Ti in P63/mmc, open step along [1-100] on the (0001) surface, unreconstructed, one layer high, from the vicinal (11-29) surface with terraces 6.5 Å wide, mean of two alternating steps
functional: r2SCAN+rVV10 on rescaled PBEsol geometries
remark: this method missed its lab check; run without spin, though a magnetic state lies lower
formation energy per step-edge period: 492 meV
step line energy: 97.0 meV/Å

W in Im-3m, #229, [010] step on the (100) surface, no reconstruction, monolayer-high, from the (301) vicinal surface with 4.7 Å wide terraces
functional: r2SCAN+rVV10 on rescaled PBEsol geometries
remark: this method missed its lab check; not converged with the slab's thickness or the k-mesh; the unreconstructed terrace may be unstable against steps
formation energy per step-edge period: -75 meV
step line energy: -23.7 meV/Å